Pt2AgZn2, (100) slab, ≈7-Å-thick layer with the outermost Pt substituted by Ni, indices in the ordered crystal's lattice basis by DFT (r2SCAN) => density of states within about 0.2 eV of the Fermi level 0.406 states/eV per atom
(11-20)-oriented Ru5Pt surface (P-6m2), slab thickness = 5.4 Å by DFT (LDA) => density of states within about 0.2 eV of the Fermi level 1.447 states/eV per atom
(110)-oriented Ti2NbCN2 surface (I4mm), slab thickness = 10.7 Å by WC => density of states within about 0.2 eV of the Fermi level 0.371 states/eV per atom
(100)-oriented Ti5In surface (Cmmm), slab thickness = 8.2 Å by hybrid DFT (HSE06) => density of states within about 0.2 eV of the Fermi level 0.848 states/eV per atom